{"compound": "trigonal RbLiZnF6", "space_group": "P312, No. 149", "system": "lattice fixed to that of RbLiHgF6", "method": "PBEsol", "remark": "doubtful: a missing or small moment may come from starting with too little spin, or none", "minimum optical phonon frequency ω_min at the Γ point (imaginary modes negative) [1/cm]": 53.19}
{"compound": "cubic Sr4Ga6O12Te", "space_group": "I-43m, No. 217", "system": "lattice fixed to that of Sr4Al6O12Te", "method": "PBEsol", "minimum optical phonon frequency ω_min at the Γ point (imaginary modes negative) [1/cm]": -65.87}
{"compound": "tetragonal CdCo2P2", "space_group": "I4/mmm, No. 139", "method": "vdW-DF3-opt1", "minimum optical phonon frequency ω_min at the Γ point (imaginary modes negative) [1/cm]": 117.3}
{"compound": "hexagonal SrAg2Sn3", "space_group": "P6/mmm, No. 191", "method": "PBEsol", "minimum optical phonon frequency ω_min at the Γ point (imaginary modes negative) [1/cm]": 12.77}
{"compound": "tetragonal Mg2ZrPt3", "space_group": "P4/mmm, No. 123", "method": "PBEsol", "minimum optical phonon frequency ω_min at the Γ point (imaginary modes negative) [1/cm]": 73.01, "phonon contribution to the basal-plane electrical resistivity at 300 K [uOhm cm]": 15.89, "c-axis resistivity due to electron-phonon scattering at 300 K [uOhm cm]": 13.88, "λe-ph": 0.468, "mean free path of electrons at 300 K [nm]": 12.04}
{"compound": "orthorhombic Cs2PtCl2Br2", "space_group": "Pmm2, No. 25", "method": "r²SCAN", "minimum optical phonon frequency ω_min at the Γ point (imaginary modes negative) [1/cm]": 51.12, "direction-averaged optical dielectric constant": 2.654, "orientationally averaged refractive index in the long-wavelength limit": 1.629}
{"compound": "tetragonal Ba2WO4", "space_group": "I4/mmm, No. 139", "method": "PBEsol", "minimum optical phonon frequency ω_min at the Γ point (imaginary modes negative) [1/cm]": 91.46}
{"compound": "La2SrSnO6", "space_group": "R-3", "method": "PET-OMAD-S (machine-learned potential)", "minimum optical phonon frequency ω_min at the Γ point (imaginary modes negative) [1/cm]": 106.4}